| formula | case | functional | remark | result |
|---|---|---|---|---|
| bare (100) face of TiN | MoCl5 adsorbed on a full inhibitor layer of acetone (bound by acetone → C3H5O* + ½ H2; 3.4 per nm²), less one molecule per cell,, surface cell area 1.78 nm², p = 10 Pa | transition-state theory on rev-vdW-DF2//r2SCAN+rVV10 | not checked against measurements; with estimated vibrations | lg θeq for molecular adsorption at 400 °C, with no reactions considered 0.0 |
| bare Ru(0001) | H2O adsorbed on a full inhibitor layer of butyl(dimethylamino)dimethylsilane (bound by SiMe2(nBu)(NMe2) → SiC8H20N* + ½ H2; 1.9 per nm²), 1.57 nm² cell | optB88-vdW//r2SCAN+rVV10 | r2SCAN+rVV10 missed its lab check on layers' densities and losses | energy of molecular adsorption, with negative values meaning bound -0.32 eV |
| a-SiO₂ slab with 4.1 surface OH per nm² | reaction [C7H5O2]* + MoO2Cl2 → Cl* + [C7H5O2]MoO2Cl at a full inhibitor layer of benzoic acid (bound by PhCOOH + OH* → C7H5O2* + H2O; 3.4 per nm²), less one molecule per cell,, 1.45 nm² surface unit cell | optB88-vdW//r2SCAN+rVV10 | not checked against measurements; a higher saddle may lie on the way; from a constrained structure, not a true saddle; one patch of a glass that a learned potential made; the slab has a lower form | saddle-point energy relative to the isolated reactants 0.32 eV; activation barrier from the adsorbed state 1.38 eV |
| a-MoO₃ with 4.1 OH/nm² (Mo native oxide model) | reaction O-H* + MoCl5 → O-MoCl4* + HCl at a full inhibitor layer of acetic acid (bound by AcOH + OH* → C2H3O2* + H2O; 4.1 per nm²), less one molecule per cell,, 1.46 nm² surface unit cell | HSE06-D3(BJ)//r2SCAN+rVV10 | not checked against measurements; a structure isn't fully relaxed; one patch of a glass that a learned potential made; the reference layer relaxed to a lower form | reaction energy from the separated reactants to the separated products -0.12 eV |
| bare W(110) | reaction Mo(cht)(CO)3 → C10H7MoO3* + H* (by C-H scission; Mo(cht)(CO)3 = tricarbonyl(cycloheptatriene)molybdenum) at a full inhibitor layer of 3-hexyne (bound by hexyne → C6H9* + ½ H2; 3.4 per nm²), less one molecule per cell,, 1.48 nm² cell, gas at 10 Pa | transition-state theory on r2SCAN+rVV10 | not checked against measurements; from a constrained structure, not a true saddle; no path to this product was searched; other bonds change too; the top may be a constrained point on the way into the layer; with estimated vibrations | log10 of the net turnover frequency in s⁻¹ at 150 °C, neglecting competing reactions -6.1; log10 of the net turnover frequency in s⁻¹ at 250 °C, neglecting competing reactions -5.8; log10 of the net turnover frequency in s⁻¹ at 350 °C, neglecting competing reactions -5.5 |
| clean Cu(111) | reaction C6H5S* + H2 → PhSH + H* at a full inhibitor layer of benzenethiol (bound by PhSH → C6H5S* + ½ H2; 5.4 per nm²), 1.48 nm² surface unit cell | RPBE//r2SCAN+rVV10 | r2SCAN+rVV10 missed its lab check on layers' densities and losses; a higher saddle may lie on the way | saddle-point energy relative to the isolated reactants 1.21 eV; maximum barrier from a local minimum on the reaction path 0.53 eV |
| a-Al₂O₃ slab with 7.2 surface OH per nm² | reaction Ru(dmpd)2 → Ru(dmpd)* + dmpd* (Ru(dmpd)2 = bis(2,4-dimethylpentadienyl)ruthenium), 2.22 nm² surface unit cell | HSE06-D3(BJ)//r2SCAN+rVV10 | not checked against measurements; one patch of a glass that a learned potential made; other bonds change too; the slab has a lower form | energy of the adsorbed products relative to the separated reactants, with surface annealing 0.94 eV |
| β-Si3N4(0001) with 6.0 OH and 6.0 NH per nm², carrying the product of O-H* + Ru(EtCp)(dmpd) → O-Ru(EtCp)* + Hdmpd | reaction Ru(EtCp)* + H2 → RuH* + EtCpH, 1.50 nm² surface unit cell | r2SCAN+rVV10 | not checked against measurements; the reference surface relaxed to a lower form; the slab has a lower form | adsorbed-product state energy with respect to the isolated reactants 0.11 eV |
| bare a-HfO₂ | reaction Ru(PhEt)(Et-chd) → Ru(PhEt)* + Et-chd (Ru(PhEt)(Et-chd) = (1-ethyl-1,4-cyclohexadiene)(ethylbenzene)ruthenium), 1.19 nm² surface unit cell | rev-vdW-DF2//r2SCAN+rVV10 | this method missed its lab check on desorption; one patch of a glass that a learned potential made | ΔE_des (gaseous product) 0.76 eV |
| Si(100)-(2×1), with one NH2 and one H on each dimer, and every NH2 on the same side of the row | reaction Si-H* + Hf(NEtMe)4 → Si-Hf(NEtMe)3* + HNEtMe (Hf(NEtMe)4 = tetrakis(ethylmethylamido)hafnium), 1.18 nm² cell | rev-vdW-DF2//r2SCAN+rVV10 | r2SCAN+rVV10 missed its lab check on barriers; a lower path may exist; crowded by its periodic images | activation barrier from the adsorbed state 1.01 eV; saddle-point energy relative to the isolated reactants 0.16 eV |
| pristine C54-TiSi₂(001) | H2 adsorbed on a full inhibitor layer of 3-hexyne (bound by hexyne → C6H9* + H*; 2.6 per nm²), 1.57 nm² surface unit cell | RPBE//r2SCAN+rVV10 | r2SCAN+rVV10 missed its lab check on layers' densities and losses; the slab has a lower form | energy of molecular adsorption, with negative values meaning bound 0.19 eV |
| clean Mo(110) | reaction C2H5S* → C2H5* + S* at a full inhibitor layer of diethyl sulfide (bound by Et2S → C2H5S* + C2H5*; 2.6 per nm²), 1.54 nm² surface unit cell | transition-state theory on r2SCAN+rVV10 | this method missed its lab check on layers' densities and losses; other bonds change too; the loss may only thin the layer; the product can fall back, so it assumes a further step that takes 1 s; the products may lie far above their lowest places; the reference surface relaxed to a lower form; with estimated vibrations | log10 of the net turnover frequency in s⁻¹ at 150 °C, neglecting competing reactions 6.9; log10 of the net turnover frequency in s⁻¹ at 250 °C, neglecting competing reactions 5.7; log10 of the net turnover frequency in s⁻¹ at 350 °C, neglecting competing reactions 4.8; log10 of the net turnover frequency in s⁻¹ at 450 °C, neglecting competing reactions 4.1 |